Simulation summary

Compound, Space group, Case, Method, Remark, Result
diniobium nitride, "P-31m, no. 162", "Co solute, rich limits set by the pure elements or spontaneous vacancies, ignoring other compounds", optB86b-vdW on r2SCAN geometries, not checked against measurements; this route is in doubt, "equilibrium activation energy of diffusion as an interstitial, from its most stable site (Nb-rich) 2.10 eV; equilibrium activation energy of diffusion as an interstitial, from its most stable site (N-rich) 3.67 eV"
3-layer stack of GaS in AbbA CaaC AbbA stacking, -, "sites lettered from the bottom, anions in capitals", rev-vdW-DF2, not checked against measurements, mean electrostatic potential at layer 2's atoms minus layer 1's (from the bottom) 22.6 mV; mean electrostatic potential at layer 3's atoms minus layer 2's (from the bottom) -22.6 mV
decomposition of surface-bound NH3 to surface-bound NH2 and H on Ru(0001) with 2.0 coadsorbed CH2CHCHCH2 per nm², -, 1.02 nm² cell, rev-vdW-DF2, -, N-H distance in the transition state (breaking bond) 1.53 Å; magnitude of the transition state's imaginary frequency (rigid slab) 1079 cm-1; net Bader charge on the adsorbate in the transition state -0.31 e; zero-point correction to the forward barrier -0.26 eV
reaction [Ru(C3H4N2)(H2O)5]³⁺ ⇌ [Ru(C3H4N2)(OH)(H2O)4]²⁺ + H⁺ in aqueous solution, -, "ligand, in any protonation state: imidazole", PBE0-D3(BJ)/SMD//B3LYP-D4 with 12 explicit outer waters, the same calculation in ωB97M-V/SMD missed its lab check; the method's mean absolute error on like measurements is 2.2 log units, pKa at 25 °C -4.3
gaseous Co(C2Me2)(CO)(NO)⁻, -, "doublet, anion of: (2-butyne)(carbonyl)(nitrosyl)cobalt", ωB97X-D3(BJ), -, Hirshfeld charge on the Co atom -0.02 e; Hirshfeld charge on the 2-butyne ligand -0.35 e; Hirshfeld charge on the carbonyl ligand -0.21 e; Hirshfeld charge on the nitrosyl ligand -0.42 e; Hirshfeld spin population on the Co atom 0.96; Hirshfeld spin population on the 2-butyne ligand -0.03
"polar orthorhombic (Pca21) HfO2 with Al on 6.25% of the cation sites, Ce on 3.12% of the cation sites and compensating vacancies on 1.56% of the O sites", -, "stress-free, one quasi-random Hf29Al2CeO63 cell", DFT (LDA), not checked against measurements, lattice constant a 5.175 Å; lattice constant b 4.974 Å; lattice constant c 4.988 Å
formation of the Br⁺ fragment ion from gaseous TiCl3Br⁺ by neutral loss of TiCl3, -, -, ωB97M-V//ωB97X-D3(BJ), "not checked against measurements; unsure, as CCSD(T) disagrees", dissociation energy at 0 K 3.80 eV
Li2Ca, "Fd-3m, no. 227", r2SCAN structure, DFT-PBEsol, -, mean Fermi velocity 6.27 ×10⁵ m/s